Simulation summary

ZrRb2At6 in Fm-3m by HSE06 → calculated band gap 2.09 eV
La4N2Te2Se in C2/m by HSE06 → calculated band gap 1.34 eV